First-principles data

Crystal & Space group & Case & Functional & Remark & Result \\
\hline
CaSn₂S₅ & P1̄, no. 2 & (110) face, 7.7 Å thick film & vdW-DF & - & ionization energy 6.3 eV \\
Sr2N2I & C2/c & O substituting for N, 1 in 12 & r²SCAN-L & - & density of states within about 0.4 eV of the Fermi level 0.388 states/eV per atom \\
LiNbO3-type zinc metatitanate & - & Cd atom occupying a Ti lattice site, 1 out of 8 & r²SCAN+rVV10 & - & net spin moment of the cell 2 μB; largest spin moment on one atom 0.295 μB \\
CaPd₄Bi₂ & P4₂/mnm, no. 136 & (100) face, 12.0 Å thick film & DFT (PBEsol) & - & surface energy 0.8 J/m² \\
PtOF2 & - & Cl substituting for F (2-fold site) in a sheet, 1 in 16 & DFT-LDA & doubtful & electron affinity 7.8 eV \\
Zr₂FePtAs₂ & I4̄2d, no. 122 & - & r2SCAN meta-GGA & - & electron effective mass 0.34 electron masses \\
Cu₃SbSe₄ & I4̄2m, no. 121 & Ta atom occupying a Sb lattice site, 1 out of 4 & r²SCAN+SOC & - & density of states within about 0.4 eV of the Fermi level 0.311 states/eV per atom \\
PdNi4 & - & (110) film, about 9 Å thick ({100} on the underlying cubic axes) & HISS & doubtful: the run may have ended in a false, metastable or unconverged electronic or spin state & work function 4.5 eV \\
CaLa₂Ir & R3m, no. 160 & - & optB88-vdW & - & density of states within about 0.4 eV of the Fermi level 1.060 states/eV per atom \\
BaYBi & I4/mmm & - & MVS & - & density of states within about 0.2 eV of the Fermi level 1.315 states/eV per atom \\
GeSi₅ & R32, no. 155 & (0001) face, film thickness: 12.7 Å, termination: H & DFT-LDA & - & surface energy relative to the bulk and H2 molecules 0.041 J/m² \\
CsLiMgS₂ & I4̄m2, no. 119 & (100) face, 4.2 Å thick film & HSE06 hybrid DFT & - & mean distance to the nearest neighbour 2.554 Å; distance between the film's outermost nuclei 4.370 Å; shortest distance between two atoms 2.328 Å \\
Sr4MgZn3 & Pmm2 & Hf substituting for Sr (next to 2 Mg and 5 Zn), 1 in 16 & r2SCAN meta-GGA & - & mean distance from the doped site to its 7 nearest neighbours 2.973 Å; change in volume per atom -4.444 % \\
Fe₄NiAl₅ & P4/mmm, no. 123 & - & r2SCAN meta-GGA & doubtful: it relaxed to a cell whose proportions differ from the given one's by over 8% & volume 12 Å³ per atom \\
TiAuAl & P6₃/mmc, no. 194 & (112̄0) face, 8.8 Å thick film & r2SCAN meta-GGA & - & mean distance to the nearest neighbour 2.673 Å; distance between the film's outermost nuclei 6.963 Å; shortest distance between two atoms 2.518 Å \\
UNiGa₅ & P4/mmm, no. 123 & neutral Ni antisite on the Ga site (12-fold site), 28-atom supercell, referenced to the pure elements & HSE06 hybrid DFT & not the ground state; doubtful: it includes the strain energy of another functional's geometry & formation energy 0.3 eV \\